DFT results

formula, symmetry, case, method, remark, result
Sc₅FeS₆, P3̄1m, -, r²SCAN, not the ground state, DOS within ~0.4 eV of EF 0.537 states/eV per atom; DOS spin polarization near EF -26.29 %; Hill-averaged shear modulus GH 58.54 GPa; Hill Young's modulus EH 147.0 GPa; elastic constant C11 153.5 GPa; elastic constant C12 49.96 GPa
ordered YSe₀.₅S₀.₅, R3m, -, AM05, -, DOS within ~0.4 eV of EF 0.268 states/eV per atom
ZrTi₄MoN₆, P3m1, -, r2SCAN+SOC, -, DOS within ~0.4 eV of EF 0.451 states/eV per atom
Nb₃Fe, C2/m, -, BEEF-vdW, -, DOS within ~0.4 eV of EF 0.951 states/eV per atom; DOS spin polarization near EF 12.85 %; largest single-site spin moment (m_max) 1.117 Bohr magnetons
V3Al, P4/mmm, -, r2SCAN+rVV10, -, DOS within ~0.4 eV of EF 0.793 states/eV per atom
BaMn₂Pb₂, Fmmm, -, optB88-vdW, -, DOS within ~0.4 eV of EF 0.790 states/eV per atom; DOS spin polarization near EF -31.13 %; largest single-site spin moment (m_max) 3.649 Bohr magnetons
TiPdZn₂, Imm2, -, r2SCAN+D3(BJ), -, DOS within ~0.4 eV of EF 0.451 states/eV per atom
Nb₄VCrC₂N₄, Cm, -, AM05, -, DOS within ~0.4 eV of EF 0.403 states/eV per atom
ordered YTiSi₀.₅Ge₀.₅, Imma, -, r²SCAN, -, DOS within ~0.4 eV of EF 0.937 states/eV per atom; largest normal-mode wavenumber at the simulation cell's Brillouin-zone center 299.0 1/cm; mixing enthalpy with respect to P4/nmm YTiGe and P4/nmm YTiSi 0.064 meV per atom
TaNb3W2Zn2, I4mm, -, optB88-vdW, -, DOS within ~0.4 eV of EF 0.550 states/eV per atom
ordered Sn₂Se₀.₅S₂.₅, Pm, -, HSE12s, -, DOS within ~0.4 eV of EF 0.261 states/eV per atom
Mg₃Cu₃S₄Te₂, P3m1, 2 GPa, rev-vdW-DF2, -, DOS within ~0.4 eV of EF 0.565 states/eV per atom